Calculated properties

## Cu [Fm-3m], uniaxial strain εzz, z ⊥ (111), εxx = εyy = εxy = 0
r2SCAN meta-GGA results
interatomic distance for the most elongated Cu–Cu neighbor pair under 0% tensile strain: 2.527 Å
interatomic distance for the most elongated Cu–Cu neighbor pair under 1.2% tensile strain: 2.547 Å
interatomic distance for the most elongated Cu–Cu neighbor pair under 3% tensile strain: 2.577 Å
interatomic distance for the most elongated Cu–Cu neighbor pair under 6% tensile strain: 2.629 Å
interatomic distance for the most elongated Cu–Cu neighbor pair under 9% tensile strain: 2.680 Å
interatomic distance for the most elongated Cu–Cu neighbor pair under 12% tensile strain: 2.733 Å